DFT results

a learned potential (on structures that it relaxed and DFT didn't) predicts that LuGaO3 (R-3) (ion: Cu, by: interstitial, directions: 1) has a migration barrier for interstitial Cu along the easiest path, by a learned potential of 1.41 eV.

a learned potential (on structures that it relaxed and DFT didn't) gives ZnAl$_{3}$GeN$_{5}$ (Cm) (ion: Cu, by: interstitial, directions: 1) a migration barrier for interstitial Cu along the easiest path, by a learned potential of 1.92 eV.